OsPdAs (space group F-43m) by GGA-PBEsol -> average DOS within approximately ±0.2 eV of the Fermi level 0.411 states/eV per atom, Fermi velocity averaged over the Fermi surface 7.511 10⁵ m/s, GH 82.98 GPa, Young's modulus (Voigt–Reuss–Hill average) 221.2 GPa, elastic stiffness coefficient c11 367.1 GPa, elastic stiffness coefficient c12 147.7 GPa